Simulation summary

Q: What does r2SCAN+rVV10 give for planar-constrained hexagonal h-ZnO with 8.33% of the cations replaced by Be (pinned to the wurtzite polymorph's (0001) surface mesh, biaxial in-plane strain of +2%, cation disorder from a single Zn44Be4O48 SQS) (remark: the same calculation in HSE06 missed its lab check)?
A: The calculated band gap (counting any defect levels) is 1.63 eV.

Q: What does DFT-LDA give for HfO2, tetragonal, S.G. P42/nmc, cation sites 6.25% Ca and 6.25% W (fully relaxed Hf28Ca2W2O64 supercell, one special quasi-random structure) (remark: not checked against measurements; the tetragonal cell is distorted, and is tetragonal only on average)?
A: The calculated band gap (counting any defect levels) is 2.61 eV.

Q: What does DFT (PBEsol) give for layered hexagonal (held flat) AlN with Mg on 12.5% of the cation sites and Zr on 12.5% of the cation sites, with the dopants confined to every second basal plane (Al36Mg6Zr6N48 supercell, zero stress) (remark: the same calculation in HSE06 missed its lab check)?
A: The calculated band gap (counting any defect levels) is 1.24 eV.

Task: estimate the HSE06 on r2SCAN+rVV10 geometries result for a bilayer of ZrSSe (Se-Zr-S from the bottom) on SnS2 in AbC BaC stacking (sites lettered from the bottom, anions in capitals, strained to a common lattice) (remark: not checked against measurements).
Answer: calculated band gap 1.33 eV

Task: estimate the r2SCAN+rVV10 result for HfO2, tetragonal, S.G. P42/nmc, cation sites 3.12% Al and 3.12% P (fully relaxed Hf30AlPO64 supercell, one special quasi-random structure) (remark: not checked against measurements; the tetragonal cell is distorted, and is tetragonal only on average).
Answer: calculated band gap (counting any defect levels) 4.90 eV

Task: estimate the HSE06 on r2SCAN+rVV10 geometries result for tetragonal P42/nmc HfO2 with Gd substituting 12.5% of the cation sites and F substituting 6.25% of the anion sites (fully relaxed Hf28Gd4O60F4 supercell, one special quasi-random structure) (remark: not checked against measurements; the tetragonal cell is distorted, and is tetragonal only on average; 4f levels left out).
Answer: calculated band gap (counting any defect levels) 6.17 eV

Task: estimate the r2SCAN+rVV10 result for antipolar orthorhombic (Pbca) Hf0.75Zr0.25O2 with uncompensated vacancies on 6.25% of the O sites (stress-free, one quasi-random Hf24Zr8O60 cell) (remark: not checked against measurements).
Answer: calculated band gap (counting any defect levels) 1.17 eV

Task: estimate the HSE06 on r2SCAN+rVV10 geometries result for ZrO2, tetragonal, S.G. P42/nmc, cation sites 6.25% La and 3.12% W (fully relaxed Zr29La2WO64 supercell, one special quasi-random structure) (remark: not checked against measurements).
Answer: calculated band gap (counting any defect levels) 4.48 eV

Task: estimate the HSE06 on r2SCAN+rVV10 geometries result for Al-doped monoclinic Hf0.5Zr0.5O2 (P21/c) with Al on 12.5% of cation sites and charge-compensating vacancies on 3.12% of O sites (on a (001) polar-phase template at -2% epitaxial strain, in its own energetically favored orientation, one Hf14Zr14Al4O62 quasirandom configuration) (remark: not checked against measurements).
Answer: calculated band gap (counting any defect levels) 5.39 eV

Task: estimate the DFT (r2SCAN) result for orthorhombic antipolar HfO2 (space group No. 61, Pbca) containing gadolinium on 12.5% of its cation sites and charge-balancing oxygen vacancies on 3.12% of its O sites (on a (111) polar-phase template at 0% epitaxial strain, in its own energetically favored orientation, one Hf28Gd4O62 quasirandom configuration) (remark: not checked against measurements; 4f levels left out).
Answer: calculated band gap (counting any defect levels) 4.38 eV

Q: What does HSE06 on r2SCAN+rVV10 geometries give for polar orthorhombic (Pca21) ZrO2 with Sc on 9.38% of the cation sites and V on 9.38% of the cation sites (stress-free, one quasi-random Zr26Sc3V3O64 cell, uniform polarization reversal through the tetragonal structure)?
A: The calculated band gap (at the transition state) is 3.49 eV.

Q: What does HSE06 on r2SCAN+rVV10 geometries give for wurtzite-structure AlN with 6.25% cation-site occupancy by hafnium and 2.08% charge-compensating metal-site vacancies ((0001)-oriented film at -3% epitaxial strain, biaxial, one Al44Hf3N48 special quasirandom structure, uniform switching through the hexagonal layered (h-BN-type) phase)?
A: The calculated band gap (at the transition state) is 4.03 eV.